With r2SCAN, we obtain for Nb5Ta (space group Cmmm, #65) a shortest Nb–Nb distance of 2.84 Å and a shortest Ta–Nb distance of 2.85 Å. Calculations on Nb2LaRbO7 (space group Imma, #74) with r2SCAN yield a valence-band separation E_v1 − E_v2 of 0.01 eV. With r2SCAN, we obtain for TaGa3Ba3Si2O14 (space group P321, #150) an EFG tensor eigenvalue V_zz for Ba of -7.50 ×10²¹ V/m², a Ba-site field-gradient asymmetry parameter of 0.91, a magnitude of the Ba quadrupole coupling constant of 42.8 MHz, a highest Ba NQR frequency of 24.1 MHz, an EFG tensor eigenvalue V_zz for Ga of -6.87 ×10²¹ V/m² and a Ga-site field-gradient asymmetry parameter of 0.02. Calculations on ZrNp3Rb3S8 (space group R-3m, #166) with r²SCAN+rVV10 yield a number of electrons in occupied 4p states per Rb atom of 6.0, an occupied Rb 4p band center relative to the valence band maximum of -11.96 eV, a number of electrons in occupied 6d states per Np atom of 1.9, a number of electrons in occupied 5f states per Np atom of 4.2, an occupied Np 5f band center relative to the valence band maximum of -0.79 eV and a number of electrons in occupied 4d states per Zr atom of 2.5. Calculations on BaIn3Ge (space group I4mm) with r2SCAN yield a magnitude of the Ge quadrupole coupling constant of 8.03 MHz and a highest Ge NQR frequency of 1.34 MHz. With r2SCAN, we obtain for YHfNi2Al4 (space group Amm2) a CIE L* of 79, a color coordinate a* of -1, a CIE 1976 b* coordinate of 5 and a C* (CIELAB color) of 5. Calculations on GaV11 (space group Immm, #71) with r2SCAN yield a shortest V–V distance of 2.54 Å and a shortest V–Ga distance of 2.66 Å. With r2SCAN, we obtain for Ga2Au4ScCa (space group R-3m, #166) a mean Ca Bader volume of 13.0 Å^3, a mean Sc Bader volume of 10.2 Å^3, a mean Au Bader volume of 24.6 Å^3 and a mean Ga Bader volume of 15.9 Å^3. Calculations on Am4CmN5 (space group I4/m, #87) with r2SCAN yield a shortest Am–N distance of 2.48 Å and a minimum Cm–N interatomic distance of 2.50 Å. With r2SCAN, we obtain for MoPd9Ag2 (space group P4/mmm) a number of electrons in occupied 4d states per Mo atom of 5.0, a molybdenum 4d band centre (filled states only, Fermi level at zero) of -3.18 eV, a number of electrons in occupied 4d states per Pd atom of 9.3, a palladium 4d band centre (filled states only, Fermi level at zero) of -2.68 eV, a number of electrons in occupied 4d states per Ag atom of 9.8 and a silver 4d band centre (filled states only, Fermi level at zero) of -4.27 eV. With r2SCAN, we obtain for Ga5La3O12 (space group Ia-3d, #230) a shear modulus G of 76.1 GPa, a modulus of elasticity of 197 GPa, a Poisson's coefficient ν of 0.30, a density of 6.26 g/cm^3, a B of 161 GPa and a universal anisotropy factor A_U of 0.00. With r²SCAN with spin–orbit coupling, we obtain for In3Tl2KCl6 (space group C2/m, #12) a r2SCAN E_g w/ SOC of 2.27 eV.